Computed values

We ran HSE06 ΔSCF on an O atom (bonded to 1 Ga at 1.82 Å, 1 Hf at 2.01 Å and 1 In at 2.19 Å; 2.2 Å from the defect's centre; 0.9 Å into the amorphous InGaZnO4 from the interface) at an O vacancy (charge 0; 0.9 Å into the amorphous InGaZnO4 from the interface) in a stack of amorphous InGaZnO4 with an amorphous HfO2 overlayer (remark: atoms' shifts narrowly missed their lab check; one small model of the interface) and found that its O 1s CLS vs. mean BE inside defect-free a-InGaZnO4 is -0.52 eV.